An O dopant on a F site (next to 6 F and 3 La) in lanthanum fluoride (P-3c1) (1-in-54 replacement) was studied in SevenNet-0+D3(BJ) (machine-learned potential), where its substitutional energy equals 3.3 eV.

A Cd dopant on an Au site in intermetallic BaAuSn3 (I4mm) (1-in-5 replacement) was studied in DFT (LDA), where its D(E) averaged from about 0.4 eV below to about 0.4 eV above EF equals 0.345 states/eV per atom.

Within DFT-PBEsol, a Ca dopant on a Sr site in intermetallic SrMg11Pt (C2/m) (1-in-4 replacement) is found to have a D(E) averaged from about 0.4 eV below to about 0.4 eV above EF of 0.496 states/eV per atom.

A Nb dopant on a Si site in tantalum disilicide (P3112) (1-in-18 replacement) was studied in PET-OMAD-S (machine-learned potential), where its substitutional energy equals 1.8 eV.

LaZrPd2Sb2 (lanthanum zirconium palladium antimonide) (P-3m1) was studied in HSE12, where its D(E) averaged from about 0.2 eV below to about 0.2 eV above EF equals 0.369 states/eV per atom.

Within DFT-HSE06, a (100)-oriented intermetallic V4Cr5 surface (I4/mmm) (8.6 Å thick layer) is found to have a work function φ of 3.7 eV.

Within HSE06+D3(BJ), an ultrathin sheet of SSe9Sn3Ti2 (Cm) (N = 2 layers) is found to have a D(E) averaged from about 0.2 eV below to about 0.2 eV above EF of 0.172 states/eV per atom.

Within DFT-HSE06, a (11-20)-oriented MnO6PbTe surface (P312) (7.7 Å thick layer) (remark: not the ground state) is found to have an average nearest-neighbor distance of 1.892 Å, a z_max − z_min of the slab's atomic positions of 7.364 Å and a min. internuclear distance of 1.698 Å.

A S dopant on a Se site (site 3 of 3) in GaIn6Se3Te4 (Cm) (1-in-9 replacement) was studied in DFT-HSE06, where its D(E) averaged from about 0.4 eV below to about 0.4 eV above EF equals 0.303 states/eV per atom.

Within DFT (LDA), a Cd dopant on an Al site in β-Mn-type Al2CMo3 (1-in-8 replacement) is found to have a D(E) averaged from about 0.4 eV below to about 0.4 eV above EF of 0.646 states/eV per atom.

Within BEEF-vdW, a Se dopant on an O site (next to 4 Ta) in Mg3Ta6O11 (magnesium tantalum oxide) (P-3m1) (1-in-22 replacement) (remark: doubtful: it includes the strain energy of another functional's geometry) is found to have a substitutional energy of 6.2 eV.

A neutral O vacancy (next to 3 Pd) in a sheet of Pd2GeO6 (27-atom cell) was studied in rMGGAC (remark: doubtful), where its electron affinity (EA) equals 7.0 eV.

Within DFT-r2SCAN, a Sb dopant on a Si site in TiTa2Si2 (titanium tantalum silicide) (P4/mbm) (1-in-12 replacement) is found to have an a of 6.674 Å, a cell length c of 3.523 Å, a mean dopant-site bond length (CN = 9) of 2.719 Å and a change in average atomic volume of 2.296 %.

Within DFT-HSE06, a Bi dopant on an Al site in Cr3Si-type AlMo3 (1-in-8 replacement) is found to have a substitutional energy of 2.8 eV.

Ba5Co5O14 (barium cobalt oxide) (P-3m1) was studied in mBEEF, where its calculated largest energy gap near the Fermi level equals 0.399 eV and its calculated highest occupied to lowest unoccupied eigenvalue gap equals 0.000 eV.

Within HISS, a (010)-oriented Cd2HgSe2Te surface (Cm) (8.8 Å thick layer) is found to have a calculated direct band gap of 2.158 eV.